* unsupported (111) nanosheet comprising 5 cationic layers of orthorhombic Pca21-Hf0.5Zr0.5O2, polar axis c, Hf and Zr in alternate planes, at +1.5% biaxial strain, with 1 × (OH⁻ added on the positive face and H⁺ added on the negative face) per 47 Å² cell: r²SCAN+rVV10 (remark: not checked against measurements) mean cation–O bond length for 2-coordinate O on the positively polarized surface 2.06 Å, average Bader charge of O_2c on the P+ surface -1.30 e, mean cation–O bond length for 3-coordinate O on the positively polarized surface 2.18 Å, average Bader charge of O_3c on the P+ surface -1.32 e, mean cation–O bond length for 4-coordinate O on the positively polarized surface 2.21 Å, average Bader charge of O_4c on the P+ surface -1.35 e
* unsupported (111) nanosheet comprising 5 cationic layers of orthorhombic Pca21-HfO2, in-plane lattice biaxially strained by +3%, c is the polar axis, negative face decorated with H⁺ and positive face with OH⁻, each at 1 per 48 Å²: r²SCAN+rVV10 (remark: not checked against measurements) mean cation–O bond length for 2-coordinate O on the negatively polarized surface 2.02 Å, average Bader charge of O bonded to 2 cations at the negative polar face -1.29 e, mean cation–O bond length for 3-coordinate O on the negatively polarized surface 2.18 Å, average Bader charge of O bonded to 3 cations at the negative polar face -1.34 e, mean cation–O bond length for 4-coordinate O on the negatively polarized surface 2.20 Å, average Bader charge of O bonded to 4 cations at the negative polar face -1.33 e
* a free-standing (100) film of 12 cation layers cut from antipolar orthorhombic (Pbca) ZrO2, indexed on a 10.1 × 5.3 × 5.1 Å cell, bare: r²SCAN+rVV10 (remark: not checked against measurements) average metal–oxygen bond distance for surface O bonded to 2 cations 1.99 Å, mean net Bader charge of surface O coordinated to 2 metal atoms -1.23 e, average metal–oxygen bond distance for surface O bonded to 4 cations 2.23 Å, mean net Bader charge of surface O coordinated to 4 metal atoms -1.37 e
* a free-standing (001) film of 10 cation layers cut from brookite (Pbca) TiO2, indexed on a 9.2 × 5.4 × 5.1 Å cell, bare: r²SCAN+rVV10 (remark: not checked against measurements) average metal–oxygen bond distance for surface O bonded to 2 cations 1.83 Å, mean net Bader charge of surface O coordinated to 2 metal atoms -1.12 e